MgO, Na-vacancy pair (Na_{Mg}–V_{Mg}), charge -1, spin 1, about C2v symmetry, nucleus: Na with 6 O at 2.21 to 2.25 Å, part of the defect, 2.25 Å from the atom with the most spin
functional: r2SCAN on HSE06 geometries
²³Na nuclear quadrupole coupling constant: -1.59 MHz
integrated spin magnetization in the atom's Voronoi volume: -0.003 electrons

α-quartz SiO2, Al-Na pair (Al_{Si}–Na_{i}), charge +1, spin 1/2, about C1 symmetry, nucleus: Na with 6 O at 2.18 to 2.55 Å, part of the defect, 3.45 Å from the atom with the most spin
functional: DD-PBE0 on HSE06 geometries
remark: HSE06, which gave the structure, may spread the hole too far
²³Na nuclear quadrupole coupling constant: -5.37 MHz
integrated spin magnetization in the atom's Voronoi volume: 0.000 electrons